monoclinic Ca₂Ge₄Se₃S₃ in P2/m, No. 10 by r2SCAN meta-GGA -> hole effective mass m_h* harmonically averaged over directions 0.202 m_e
tetragonal Ta₄Ir₅P₅ in I4̄, No. 82 by DFT (PBEsol) (remark: doubtful: two programs disagree under PBEsol) -> hole effective mass m_h* harmonically averaged over directions 2.212 m_e